DFT results

Formula  Space group  Functional  Modulus of rigidity (G) [GPa]  E [GPa]  Poisson's ratio  Density [g cm⁻³]  Bulk modulus (K) [GPa]  Universal anisotropic index
tetragonal Tb4Co3Ga16  No. 123  r2SCAN meta-GGA  67.0  164  0.22  8.13  97.9  0.10